Simulation summary

Q: What does r2SCAN ΔSCF give for an O atom (neighbours Ga at 1.84 Å (which has 4 O), Zn at 1.99 Å (5 O), Zn at 2.05 Å (4 O), Zn at 2.11 Å (4 O)) in amorphous gallium-zinc oxide (1:1 Ga:Zn) (undefected host, quenched structure no. 7) (remark: not checked against measurements; a learned potential made the glass)?
A: The XPS chemical shift ΔEb of the O 1s level relative to its mean in the defect-free film is -0.17 eV.